Simulation summary

Task: estimate the DFT-HSE06 result for strontium beryllium nitride (Sr<sub>2</sub>BeN<sub>2</sub>) (I4/mmm).
Answer: calculated band gap 1.8 eV